Simulation summary

When the reaction Ru(chd)(CO)3 → Ru(chd)(CO)2* + CO* (Ru(chd)(CO)3 = tricarbonyl(1,3-cyclohexadiene)ruthenium) at a full inhibitor layer of 3-hexyne (bound by hexyne → C6H9* + ½ H2; 2.8 per nm²), less one molecule per cell, on bare TiN(100) slab (simulation cell cross-section 1.78 nm²) is calculated with optB88-vdW//r²SCAN+rVV10 (remark: not checked against measurements), the reaction energy (from the separated reactants to the adsorbed products) is -0.25 eV.